{"compound": "Pb3STe2", "space_group": "I4/mmm", "method": "MACE-MPA-0 (machine-learned potential)", "bulk elastic modulus [GPa]": 38}
{"compound": "tetragonal CsScBrCl2", "space_group": "P4/mmm", "method": "DFT (PBE)", "bulk elastic modulus [GPa]": 31}
{"compound": "monoclinic SnGeSi4O12", "space_group": "C2", "method": "rigid-ion Morse (force field)", "bulk elastic modulus [GPa]": 30}
{"compound": "orthorhombic ordered Sc2Hf0.5Zr0.5O5", "space_group": "Amm2", "method": "SevenNet-0 (machine-learned potential)", "bulk elastic modulus [GPa]": 151}
{"compound": "Ta3Nb3P2N4", "space_group": "P1", "method": "PET-OMAD-S (machine-learned potential)", "bulk elastic modulus [GPa]": 256}
{"compound": "TiIrO4", "space_group": "Cmmm", "method": "MACE-MPA-0 (machine-learned potential)", "bulk elastic modulus [GPa]": 207}
{"compound": "monoclinic ordered Al0.75Ga0.25Te0.25Se0.75", "space_group": "Cm", "method": "PBE+D3(BJ)", "bulk elastic modulus [GPa]": 29}
{"compound": "In6Ga2Se5S3", "space_group": "Pm", "method": "PET-OMat-S+D3(BJ) (machine-learned potential)", "bulk elastic modulus [GPa]": 29}
{"compound": "trigonal ordered In0.25Ga0.75Te0.25Se0.75", "space_group": "P3m1", "method": "PBE+D3(BJ)", "bulk elastic modulus [GPa]": 28}
{"compound": "cubic LaCe7", "space_group": "Fm-3m", "method": "PET-OMat-S (machine-learned potential)", "bulk elastic modulus [GPa]": 34}
{"compound": "rhombohedral MgSiO3", "space_group": "R32", "lab value": "MgSiO3 (ilmenite): bulk modulus = 212 GPa (isothermal)", "method": "rigid-ion Morse (force field)", "bulk elastic modulus [GPa]": 215}
{"compound": "tetragonal VCr5Si2", "space_group": "P-4m2", "method": "SevenNet-0 (machine-learned potential)", "bulk elastic modulus [GPa]": 217}
{"compound": "monoclinic InSc3Al2N6", "space_group": "Cm", "method": "PET-OMat-S+D3(BJ) (machine-learned potential)", "bulk elastic modulus [GPa]": 149}
{"compound": "tetragonal CsScBr2Cl", "space_group": "P4/mmm", "method": "PET-MAD-S 1.6 (machine-learned potential)", "bulk elastic modulus [GPa]": 32}
{"compound": "cubic Co3Ag", "space_group": "Pm-3m", "method": "MACE-MPA-0 (machine-learned potential)", "bulk elastic modulus [GPa]": 167}
{"compound": "Pb2SnSe2Te", "space_group": "I4/mmm", "method": "DFT-LDA", "bulk elastic modulus [GPa]": 55}
{"compound": "monoclinic ordered GaTe0.25Se0.75", "space_group": "P2/m", "method": "PET-OMAD-S+D3(BJ) (machine-learned potential)", "bulk elastic modulus [GPa]": 37}
{"compound": "monoclinic ordered Si1.5Ge1.5N4", "space_group": "C2", "method": "DFT (PBEsol)", "bulk elastic modulus [GPa]": 228}
{"compound": "triclinic Na4CuPdF8", "space_group": "P-1", "method": "SevenNet-0 (machine-learned potential)", "bulk elastic modulus [GPa]": 36}
{"compound": "hexagonal ordered Hf0.5Ti0.5Sb0.5P0.5", "space_group": "P63mc", "method": "DFT (PBE)", "bulk elastic modulus [GPa]": 117}
{"compound": "Ta4Nb4CP7", "space_group": "Imm2", "method": "PET-OMat-S (machine-learned potential)", "bulk elastic modulus [GPa]": 195}
{"compound": "hexagonal RuNiSi", "space_group": "P-62m", "method": "PET-OMat-S (machine-learned potential)", "bulk elastic modulus [GPa]": 210}
{"compound": "monoclinic Mg2Cd2CaZnO6", "space_group": "Cm", "method": "SevenNet-0 (machine-learned potential)", "bulk elastic modulus [GPa]": 96}
{"compound": "cubic ordered LiZnSb0.25P0.75", "space_group": "P-43m", "method": "DFT (PBEsol)", "bulk elastic modulus [GPa]": 62}